First-principles data

clean Cu(111) surface, surface Cu atom (bonded to 9 Cu, and to N of the adsorbate; 0.1 Å above the adsorbate-free surface's top heavy atom; one of 2 alike) beside intact adsorbed MeNHNH2, adsorbed at an areal density of 1.14/nm²
functional: r2SCAN on r2SCAN+rVV10 geometries
ground-state q_Bader(Cu): 0.14 e
Bader atomic charge q(Cu) in the core-hole final state, hole charge counted: 0.64 e